Calculated properties

At the DFT (PBEsol) level, a Hf₂N(001) slab (Pnnm, orthorhombic) (6.4 Å film) shows a calculated band gap of 0.00 eV. At the BLYP level, an ordered In₀.₅Al₀.₅Se(001) slab (C2/c, monoclinic) (9.8 Å film) shows a calculated band gap of 1.48 eV. At the HSEsol level, a La₃NiPt₂Sn₃(101̄0) slab (P6̄2m, hexagonal) (6.6 Å film) shows a calculated band gap of 0.00 eV. At the DFT-LDA level, an InMgNi(100) slab (Pnma, orthorhombic) (12.8 Å film) shows a calculated band gap of 0.00 eV. At the rVV10 level, a sheet of HfP2O6F2 (P-3m1) (1 layer) shows a calculated band gap of 4.81 eV. At the revTPSS level, Ir₅Nb₂V (Amm2, orthorhombic) shows a calculated band gap of 0.00 eV. According to HISS, an As₂GaIn₃N₂(010) slab (Cm, monoclinic) (7.7 Å film) has a calculated band gap of 1.69 eV. According to r²SCAN+D3(BJ)-ATM+SOC, an InRh₂Zr₂(100) slab (P4/mbm, tetragonal) (7.5 Å film) has a calculated band gap of 0.00 eV.